SCAN predicts that CrGe$_2$Se$_2$S (space group Immm) (remark: doubtful: it includes the strain energy of another functional's geometry) has an energy of mixing from CrGe2Se3 and CrGe2S3 in the Immm structure of 12.59 meV/atom.
PET-OMat-S (machine-learned potential) predicts that CrGe$_2$SeS$_2$ (space group Immm) (remark: doubtful: the cell and its end members may not have kept one structure) has an energy of mixing from CrGe2Se3 and CrGe2S3 in the Immm structure of 8.054 meV/atom.